First-principles data

| crystal | space group | system | theory | remark | result |
|---|---|---|---|---|---|
| Sr2HfZrO6 | P4/mcc | - | DFT-PBEsol | doubtful | direction-averaged hole mass mh (harmonic mean) 0.901 m_0 |
| ordered Sn0.2Ge0.8Se0.2Te0.8 | Cm | - | GLLB-SC | doubtful | direction-averaged hole mass mh (harmonic mean) 0.235 m_0 |
| BaPbZr2O6 | Pmm2 | +3% equibiaxial strain in (001), other strain components zero | DFT (LDA) | doubtful | direction-averaged hole mass mh (harmonic mean) 1.649 m_0 |
| Ta3N5 | Imm2 | +3% biaxial strain in the (001) plane, other dimensions held | DFT (r2SCAN) | doubtful | direction-averaged hole mass mh (harmonic mean) 1.312 m_0; E_strain 35.05 meV per atom |
| WMoSe4 | P-6m2 | +0.8% biaxial strain in the (0001) plane | vdW-DF | - | direction-averaged hole mass mh (harmonic mean) 0.816 m_0 |
| TaVO5 | Pm | 1.5 GPa | r²SCAN+rVV10 | - | direction-averaged hole mass mh (harmonic mean) 1.915 m_0 |
| ordered Zr0.25Hf0.75O2 | P2/m | - | DFT-PBE | - | direction-averaged hole mass mh (harmonic mean) 2.019 m_0 |
| ordered SrTi0.5Zr0.5O3 | P4/mmm | in the unit cell of Ca2TiZrO6 | DFT-PBEsol | doubtful | direction-averaged hole mass mh (harmonic mean) 1.248 m_0 |